Simulation summary

formula	symmetry	case	method	result
Ni2AuSn4	R-3m	Mo substituting for Au, 1 in 4	DFT (PBEsol)	average DOS within approximately ±0.4 eV of the Fermi level 0.435 states/eV per atom
TiNb3Hf3C7	Cm, #8	neutral V_C center (site 4 of 7), simulation box of 42 atoms	hybrid DFT (HSE06)	average DOS within approximately ±0.4 eV of the Fermi level 0.211 states/eV per atom
Ni4Hf3As4	P1, #1	-	r²SCAN+SOC	average DOS within approximately ±0.4 eV of the Fermi level 0.322 states/eV per atom
NbZr4C5	R-3m, #166	neutral V_Zr center (site 1 of 2), simulation box of 30 atoms	DFT (PBEsol)	average DOS within approximately ±0.4 eV of the Fermi level 0.267 states/eV per atom
Al5Ni2TaTi2	P4/mbm, #127	-	DFT (r2SCAN)	average DOS within approximately ±0.4 eV of the Fermi level 0.591 states/eV per atom
InPtPdCa2	C2, #5	-	DFT (r2SCAN)	average DOS within approximately ±0.4 eV of the Fermi level 0.367 states/eV per atom; G_VRH 29.04 GPa; Hill Young's modulus E_H 76.60 GPa; mixing enthalpy with respect to C2/c Ca2Pt2In and C2/c Ca2Pd2In -3.132 meV per atom; Hill-averaged Poisson ratio 0.319; longitudinal sound velocity v_l (polycrystalline) 3.881 km/s
La4PAsSb2	P2/m, #10	S_Sb center (site 2 of 2), 1 in every 8 substituted	DFT (r2SCAN)	average DOS within approximately ±0.4 eV of the Fermi level 0.146 states/eV per atom
AlZn7Ca2	P-4m2, #115	-	hybrid DFT (HSE06)	average DOS within approximately ±0.4 eV of the Fermi level 0.378 states/eV per atom